{"compound": "Cd2STe", "space_group": "P3m1, No. 156", "system": "v_Te[0] center (site 2 of 3), 36-atom supercell, referenced to the pure elements", "method": "DFT (LDA)", "remark": "doubtful: it includes the strain energy of another functional's geometry", "formation energy [eV]": 2.54}
{"compound": "Zn13Al2", "space_group": "R-3m, No. 166", "system": "Al_i[0] center, supercell size: 30 atoms, chemical potential limit: Al-rich", "method": "hybrid DFT (HSE06)", "remark": "doubtful: it includes the strain energy of another functional's geometry", "formation energy [eV]": 0.72}